Simulation summary

1. GaRh2Sr3 (Pnma): DFT (r2SCAN) enthalpy of formation -0.40 eV/atom
2. SrBaS2 (R3m): r²SCAN+rVV10 enthalpy of formation -2.38 eV/atom
3. SnPuNaBr6 (P-31c): r²SCAN+rVV10 enthalpy of formation -1.49 eV/atom
4. VCs3F8 (P6_3mc): DFT (r2SCAN) enthalpy of formation -3.00 eV/atom